{"compound": "Si(110) surface with each topmost Si atom bonded to one H atom", "system": "etch step (*Si)(*SiH)2SiCl + H2O(g) → (*Si)(*SiH)SiCl(OH) + *SiH2 (H2O breaking the Si-Si chain bond), 1.25 nm² cell", "method": "transition-state theory on r²SCAN+rVV10", "remark": "this method missed its lab check on barriers", "decadic logarithm of the barrier-crossing frequency per vacant site in s⁻¹ from the gas at 1 Torr and 25 °C": -33.4, "decadic logarithm of the barrier-crossing frequency per vacant site in s⁻¹ from the gas at 1 Torr and 250 °C": -18.0, "decadic logarithm of the barrier-crossing frequency per vacant site in s⁻¹ from the gas at 1 Torr and 600 °C": -9.7, "log10 of the forward rate constant (s⁻¹) at 25 °C, starting from the adsorbed reactant": -27.8, "log10 of the forward rate constant (s⁻¹) at 250 °C, starting from the adsorbed reactant": -11.6}
{"compound": "α-cristobalite SiO₂(101) with 2.4 -OSi(CH3)3 nm⁻² and 2.4 OH nm⁻²", "system": "etch step (*O)Si(CH3)3 + SF4(g) → (*O)SiF(CH3)2 + CH3(SF3)(g) (SF4 replacing CH3), 1.63 nm² cell", "method": "transition-state theory on HSE06-D3(BJ)//r²SCAN+rVV10", "remark": "r2SCAN+rVV10 missed its lab check on barriers; a lower path may exist", "common logarithm of the reaction frequency per free site in s⁻¹ at 25 °C, gas supplied at 1 Torr": -34.6, "common logarithm of the reaction frequency per free site in s⁻¹ at 250 °C, gas supplied at 1 Torr": -19.5, "common logarithm of the reaction frequency per free site in s⁻¹ at 600 °C, gas supplied at 1 Torr": -11.3, "base-10 logarithm of the forward rate constant in s⁻¹ at 25 °C, with the adsorbed state as the initial state": -26.6, "base-10 logarithm of the forward rate constant in s⁻¹ at 250 °C, with the adsorbed state as the initial state": -10.2, "base-10 logarithm of the forward rate constant in s⁻¹ at 600 °C, with the adsorbed state as the initial state": -1.4}